- Ta2Mn [I4/mmm], (102) surface, no spin: DFT (r2SCAN) workfunction 4.4 eV
- monoclinic ZrTi4N [C2/c], (100) surface: DFT (r2SCAN) workfunction 3.6 eV
- trigonal Ta2N [P-31m], (10-10) surface: DFT (r2SCAN) workfunction 3.4 eV
- tetragonal Sr5Ge3 [I4/mcm], (001) surface: r2SCAN+rVV10 workfunction 3.6 eV
- CaAg5In [Pnma], (110) surface: DFT (r2SCAN) workfunction 3.9 eV
- FeAl3Si2 [Pbcn], (010) surface, no spin: DFT (r2SCAN) workfunction 4.3 eV
- orthorhombic SrTh2As3 [Immm], (010) surface: r2SCAN+rVV10 workfunction 2.9 eV
- tetragonal CaLa2Bi2 [P4/mbm], (100) surface: r2SCAN+rVV10 workfunction 3.1 eV
- orthorhombic V12Ga3Ge [Pmmm], (212) surface: DFT (r2SCAN) workfunction 4.0 eV
- orthorhombic Mg3RhIn [Cmcm], (132) surface: DFT (r2SCAN) workfunction 3.9 eV
- monoclinic Pd5B [P21/c], (11-2) surface: DFT (r2SCAN) workfunction 4.8 eV
- cubic V6GaSn [Pm-3], (111) surface: DFT (r2SCAN) workfunction 3.9 eV